Calculated properties

formula; symmetry; system; method; calculated smallest valence-to-conduction band gap at the same k-point [eV]; experiment
ordered In0.5Al0.5P; #156; +2% isotropic strain within the (11-20) plane; PBEsol; 1.199; In0.5Al0.5P (alloy, F-43m): smallest direct gap = 2.61 eV (film, 6e+17 carriers per cm³, p-type cladding layer in laser structure, photoreflectance)
ordered W0.5Mo0.5S0.25Te1.75; #6; -; GW (G0W0@PBEsol); 0.987; -